DFT results

Calculations on CdZnSSe (space group P3m1) (-3.6% uniaxial strain along [0001]) with LDA yield a mean transverse strain ε_trans of 1.153 %.
Calculations on Cu6Hg3As4S12 (space group R3, rhombohedral) (+3% [0001] uniaxial strain) with PBEsol yield a mean transverse strain ε_trans of -0.808 %.
Calculations on Bi2RuFeO6 (space group R3) (-1.6% uniaxial strain along [0001]) with r2SCAN yield a mean transverse strain ε_trans of 0.363 %.
Calculations on 18R-ZnS (-1% [0001] uniaxial strain) with PBEsol yield a mean transverse strain ε_trans of 0.256 %.
With PBE, we obtain for Hf4ZrCN4 (space group R3m) (-1.2% uniaxial strain along [1-100]) a mean transverse strain ε_trans of 0.323 %.
Calculations on MgCdS2 (space group P3m1) (-0.5% uniaxial strain along [1-100]) with PBE yield a mean transverse strain ε_trans of 0.172 %.
With PBEsol, we obtain for ZrNbCN (space group P4/mmm, tetragonal) (-1.5% [001] uniaxial strain) a mean transverse strain ε_trans of 0.222 %.
Calculations on La2RuAlO6 (space group I4/m, tetragonal) (-2.4% [001] uniaxial strain) with PBE yield a mean transverse strain ε_trans of 0.844 %.